Computed values

[transition-state theory on rev-vdW-DF2 with r²SCAN+rVV10's prefactor] Mg on 1L 1T-SnS2 (one adsorbed atom) (remark: the same calculation in r2SCAN+rVV10 missed its lab check on barriers): rate per path of hopping in the easiest direction (25 °C) = 5.3 s⁻¹, rate per path of hopping in the easiest direction (100 °C) = 1500 s⁻¹, rate per path of hopping in the easiest direction (250 °C) = 900000 s⁻¹, rate per path of hopping in the easiest direction (400 °C) = 3.1e+07 s⁻¹
[r²SCAN molecular dynamics] OH-terminated a-Al2O3, reconstructed, then dosed with HCl at 3.6 nm⁻², recoil ejection of AlCl(OH2) from the surface, centre-of-mass kick of 10.38 eV on AlCl(OH2) along the outward normal, anchored by 3 Al-O bonds, Al 1.47 Å under the highest atom, 1.11 nm² cell, 0 K, one trajectory, fragment defined as the kicked atoms plus attached ligands, excluding any that came off (remark: may be off, as the trajectory didn't conserve energy well; a learned potential made the glass): force pulling the departing fragment back (at 10.3 fs) = 3.70 eV/Å, force pulling the departing fragment back (at 22.3 fs) = 4.66 eV/Å, force pulling the departing fragment back (at 35.8 fs) = 4.12 eV/Å, force pulling the departing fragment back (at 52.3 fs) = 2.15 eV/Å, force pulling the departing fragment back (at 71.8 fs) = 2.96 eV/Å, force pulling the departing fragment back (at 100.3 fs) = 0.79 eV/Å
[r²SCAN on r²SCAN+rVV10 geometries] vitreous Al3O3N, reaction Al-O + H2 → Al-H + H-O of one molecule with one Al-O bond, at one 1.78 Å bond picked for a low product, with the attacked Al bonded to 4 O and 1 N, and the leaving O to 3 Al at angles of 131° and 134° to the bond (remark: barely checked against measurements; a learned potential made the glass; other bonds change too; probably about 0.2 eV too low, to judge by coupled cluster on molecules; the search is unsure in glasses with a metal; the attacked bond doesn't fully break): transition-state energy (relative to the free gas and the empty glass) = 1.76 eV, activation barrier (from the molecule's lowest state beside the bond) = 0.93 eV
[rev-vdW-DF2] a-InGaZnO4 (6.9 OH/nm²), band of the Ga-O stretch of O bonded to Ga and Si (mixed with the antisymmetric Si-Cl stretch of Cl bonded to Si; one mode per cell) at the reacting site before the step O-Si(SiCl3)Cl2* + H2O → O-Si(SiCl3)Cl(OH)* + HCl (earlier: Si2Cl6 binds at O-H and loses Cl as HCl; SiCl3 = trichlorosilyl), cell covering 1.2 square nanometres (remark: such values missed their lab check in r2SCAN+rVV10; one small patch, and a learned potential made the glass): harmonic wavenumber = 559 cm-1
[r²SCAN ΔSCF on r²SCAN+rVV10 geometries] clean Si(100)-p(2×2) with buckled dimers, C atom (bonded to H and 2 C; one of 3 alike) of intact adsorbed phenol, adsorption density 0.85 nm⁻² (remark: not checked against measurements): core-level C 1s binding-energy shift (relative to C bonded to H and 2 C in gaseous phenol, a mean over 3 such atoms) = -1.08 eV, initial-state part of the C 1s shift (relative to C bonded to H and 2 C in gaseous phenol, a mean over 3 such atoms) = 0.84 eV, final-state (screening) part of the C 1s shift (relative to C bonded to H and 2 C in gaseous phenol, a mean over 3 such atoms) = -1.92 eV
[PBE0-D3(BJ)//ωB97X-D3(BJ)] homogeneous gas-phase protolytic reaction between SiCl4 and CH3SH producing SiCl3SCH3 and HCl: reaction enthalpy at 298 K = 19.9 kJ/mol
[DFT-r2SCAN] polar o-Hf0.5Zr0.5O2 with 6.25% of the cations replaced by Al and 1.56% of the O sites left vacant as compensation, (001) thin film, in-plane biaxial strain +1%, one Hf15Zr15Al2O63 quasirandom supercell, homogeneous ferroelectric switching with the path passing through the tetragonal polymorph (remark: not checked against measurements; the tetragonal structure is distorted): switching barrier = 35.9 meV per formula unit, energy of the reversed state relative to the start, with the dopants left in place = 32.4 meV per formula unit, spontaneous polarization (half the charge switched along c) = 36.7 μC/cm²
[DFT-r2SCAN] Ti substituting for Ru at the coincidence interface of RuAl(110) with Ta-terminated WC-type TaN(0001), substituting on the most compressed Ru site, one solute atom per 1.51 nm², matched at 6:10 surface cells, rotated by 24.7°, TaN strained by 1.6% and -0.5% (remark: not checked against measurements; an idealized interface, with no sites tried inside the TaN): segregation energy from a substitutional site in bulk RuAl (negative if bound) = 0.51 eV
[LAK on r²SCAN geometries] In-Zn-O in the amorphous phase (In:Zn at. ratio 2:1), O atom (bonded to 4 In; 2.54 Å from the defect) at an O vacancy holding one H (charge -1; as H on metal; the missing O was bonded to 3 In; nearest metals In at 1.7 Å, In at 1.9 Å, In at 2.2 Å, In at 3.3 Å and In at 3.7 Å) (remark: such values missed their lab check; a learned potential made the glass; it may ionize in a larger cell; metals trap two of the electrons, and in HSE06 such forms are almost never as stable as charge +1): quadrupole coupling C_Q of ¹⁷O = 1.61 MHz
[HSE06-D3(BJ)//r²SCAN+rVV10] clean GaN(10-10) apart from one Al atom occupying the nearest like top-layer site not bonded to the site, reaction NH3(g) + CH3* → NH2* + CH4(g) (exchange with a surface group; the molecule's H atom bonds to the surface group's C atom, and the rest of the molecule stays on the surface) at a surface Ga atom, with an H-terminated N neighbour, 1.32 nm² supercell (remark: not checked against measurements; includes a rearrangement after desorption): desorption energy of the gaseous product = -0.07 eV
[HSE06 on r²SCAN geometries] amorphous oxide with a metal composition of In:Ga:Zn = 1:4:1, O atom (bonded to 2 Ga and 2 Zn; to 2 Ga and 1 Zn without the defect; 3.29 Å from the defect) at an O vacancy (charge +2; the missing O was bonded to 1 Ga and 2 Zn; nearest metals Ga at 2.2 Å, Zn at 2.4 Å, Zn at 2.6 Å, Ga at 3.2 Å and Ga at 3.5 Å) (remark: such values missed their lab check; a learned potential made the glass; includes a lasting rearrangement of the glass; the sign means little, as η is near 1): quadrupole coupling C_Q of ¹⁷O = -4.10 MHz
[transition-state theory on ωB97M-V//r²SCAN+rVV10] hydroxylated rutile SnO2(110) with terminal OH at 4.7 nm⁻² and bridging OH at 4.7 nm⁻², reaction O-H* + O-SnBr3* → (O)2SnBr2* + HBr (later ligand exchange; following O-H* + SnBr4 → O-SnBr3* + HBr; the grafted Sn is bonded to one O and one OH of the surface), cell cross-section 1.29 nm² parallel to the surface (remark: r2SCAN+rVV10 missed its lab check on barriers; sensitive to the slab's thickness; the products lie above the transition state): log10 of the rate constant of crossing the barrier in s⁻¹ (100 °C) = -0.5, log10 of the rate constant of crossing the barrier in s⁻¹ (200 °C) = 2.5, log10 of the rate constant of crossing the barrier in s⁻¹ (300 °C) = 4.5, log10 of the rate constant of crossing the barrier in s⁻¹ (400 °C) = 5.9
[DFT-r2SCAN] zincblende Si0.5Ge0.5, phosphorus-on-germanium substitution paired with a silicon vacancy defect, an ordered alloy, charge -1, C3v symmetry, atom: the defect's P, with 3 Si as neighbours (remark: the ground state's spin is unsure; another spin is lower in r2SCAN): single-atom (Einstein) wavenumber (stiffest axis, with all other atoms held) = 324 cm-1, single-atom (Einstein) wavenumber (middle axis, with all other atoms held) = 324 cm-1, single-atom (Einstein) wavenumber (softest axis, with all other atoms held) = 223 cm-1
[LAK on r²SCAN geometries] amorphous oxide with a metal composition of In:Ga:Zn = 3:2:1, In atom (neighbours O at 2.07, 2.12, 2.23, 2.39 and 2.39 Å; H at 1.77 Å; nearest metal In at 3.12 Å; 1.77 Å from the defect) at an O vacancy holding two H (charge 0; as two H on metals; the missing O was bonded to 3 In and 1 Ga; nearest metals In at 2.1 Å, Ga at 2.2 Å, In at 2.4 Å, In at 2.4 Å and Ga at 3.7 Å) (remark: such values missed their lab check, which had only other elements; a learned potential made the glass): quadrupole coupling C_Q of ¹¹⁵In = 402 MHz, field-gradient asymmetry η = 0.81
[HSE06 + transition-state theory with a kT/h prefactor] Ge dangling bond with mixed back-bonding (two Si, one Ge) near SiO2-covered relaxed Si0.5Ge0.5(001), 0.5 Å into the Si0.5Ge0.5 from interface 2, total charge -1, reaction: Ge-H + H in a bond of the channel → bare Ge + H2 (remark: one path at one site in one model; the bonds that change differ from those named; may include a change elsewhere in the stack; this method missed its lab check): log10 of the zero-point-corrected forward rate per second (at 125 °C) = 1.2, log10 of the zero-point-corrected forward rate per second (at 400 °C) = 6.2, log10 of the zero-point-corrected reverse rate per second (at 125 °C) = -5.7, log10 of the zero-point-corrected reverse rate per second (at 400 °C) = 2.1
[DFT-r2SCAN] Nb-for-Ti substitution in amorphous Ti47N33O20, sample mean, one value per site (remark: a learned potential made the glass): Bader charge of Nb = 1.64 e, Bader volume of Nb = 12.3 Å³, magnetic moment of Nb = 0 μB, distance from Nb to its nearest atom = 2.09 Å